## PtPd2Ti (space group P4/mmm)
r²SCAN results
second-order elastic constant C11: 320 GPa
second-order elastic constant C12: 180 GPa
second-order elastic constant C13: 162 GPa
second-order elastic constant C33: 322 GPa
second-order elastic constant C44: 127 GPa
second-order elastic constant C66: 137 GPa